r2SCAN meta-GGA gives Rb4CaU3O12 (Im-3m) a ⟨V_Bader⟩(Rb) of 22.7 Å³, a ⟨V_Bader⟩(Ca) of 12.3 Å³, a ⟨V_Bader⟩(U) of 14.2 Å³ and a ⟨V_Bader⟩(O) of 15.1 Å³.
r2SCAN meta-GGA gives K2ZnP2O7 (P4_2/mnm) a ⟨V_Bader⟩(K) of 18.9 Å³, a ⟨V_Bader⟩(Zn) of 10.8 Å³, a ⟨V_Bader⟩(P) of 3.0 Å³ and a ⟨V_Bader⟩(O) of 16.7 Å³.
r2SCAN meta-GGA gives rhombohedral LaOF (R-3m) a ⟨V_Bader⟩(La) of 18.4 Å³, a ⟨V_Bader⟩(O) of 15.4 Å³ and a ⟨V_Bader⟩(F) of 14.1 Å³.
r2SCAN meta-GGA gives Mn3Rh4Sn (I4/mmm) a ⟨V_Bader⟩(Mn) of 10.6 Å³, a ⟨V_Bader⟩(Rh) of 17.6 Å³ and a ⟨V_Bader⟩(Sn) of 14.9 Å³.
r²SCAN+rVV10 gives Cs2Li2US4 (C2/m) a ⟨V_Bader⟩(Cs) of 36.1 Å³, a ⟨V_Bader⟩(Li) of 3.5 Å³, a ⟨V_Bader⟩(U) of 19.9 Å³ and a ⟨V_Bader⟩(S) of 33.6 Å³.
r²SCAN+rVV10 predicts that C24H30B2N2O2 (P-1) has a ⟨V_Bader⟩(C) of 9.9 Å³, a ⟨V_Bader⟩(H) of 6.6 Å³, a ⟨V_Bader⟩(B) of 1.9 Å³, a ⟨V_Bader⟩(O) of 14.2 Å³ and a ⟨V_Bader⟩(N) of 11.8 Å³.
r2SCAN meta-GGA gives Pd8Cu2In (C2/m) a ⟨V_Bader⟩(Pd) of 15.6 Å³, a ⟨V_Bader⟩(Cu) of 11.4 Å³ and a ⟨V_Bader⟩(In) of 14.1 Å³.
r2SCAN meta-GGA predicts that CrFe2Rh9 (P4/mmm) has a ⟨V_Bader⟩(Cr) of 9.5 Å³, a ⟨V_Bader⟩(Fe) of 9.9 Å³ and a ⟨V_Bader⟩(Rh) of 14.7 Å³.